{"compound": "lithium scandium tetrafluoride", "space_group": "#166", "system": "+4.5% shear strain between [0001] and [1-100]", "method": "PET-OMat-S (machine-learned potential)", "E_strained − E_unstrained [meV per atom]": 2.265, "tangential stress [GPa]": 1.475}
{"compound": "ZrSn₃Se₈", "space_group": "#164", "system": "-1.5% uniaxial strain along [1-100]", "method": "SevenNet-l3i5+D3(BJ) (machine-learned potential)", "E_strained − E_unstrained [meV per atom]": 1.186, "σ (uniaxial, tension positive) [GPa]": -0.976}
{"compound": "h-boron nitride", "system": "-1% biaxial strain in the (0001) plane", "method": "LDA", "E_strained − E_unstrained [meV per atom]": 6.333, "average in-plane stress (tensile positive) [GPa]": -11.88}
{"compound": "Cd₃ZnS₄", "space_group": "#215", "system": "+1% biaxial strain in the (001) plane", "method": "PBEsol", "E_strained − E_unstrained [meV per atom]": 0.813, "average in-plane stress (tensile positive) [GPa]": 0.560}
{"compound": "tetragonal silver(I) iodide", "system": "+3% biaxial strain in the (001) plane", "method": "r²SCAN+D3(BJ)", "E_strained − E_unstrained [meV per atom]": 3.167, "average in-plane stress (tensile positive) [GPa]": 0.502}
{"compound": "HfZrNi₆", "space_group": "#187", "system": "+2% uniaxial strain along [11-20]", "method": "PET-OMat-S (machine-learned potential)", "E_strained − E_unstrained [meV per atom]": 3.076, "σ (uniaxial, tension positive) [GPa]": 3.633}
{"compound": "ZrSi₂O₆", "space_group": "#21", "system": "-3% biaxial strain in the (100) plane", "method": "PBEsol", "E_strained − E_unstrained [meV per atom]": 13.83, "average in-plane stress (tensile positive) [GPa]": -4.036}
{"compound": "ZrGe₃O₈", "space_group": "#21", "system": "-2% biaxial strain in the (100) plane", "method": "rigid-ion Morse (force field)", "E_strained − E_unstrained [meV per atom]": 9.634, "average in-plane stress (tensile positive) [GPa]": -6.990}